DFT results

crystal, case, method, result
"SiMe3Cl adsorbed on a free monolayer of MoS2, with one top S in 16 missing", "adsorbed as the whole molecule, 0.72 per square nanometre", r2SCAN+rVV10, shortest nonbonded H···S distance between adsorbate H and surface S 2.99 angstrom; maximum change in Si–Cl bond length upon adsorption 0.010 angstrom
Hf(NMe2)4 adsorbed on a free monolayer of WS2, "adsorbed as the whole molecule, 0.72 per square nanometre", r2SCAN+rVV10, shortest nonbonded H···S distance between adsorbate H and surface S 2.85 angstrom; maximum change in Hf–N bond length upon adsorption 0.012 angstrom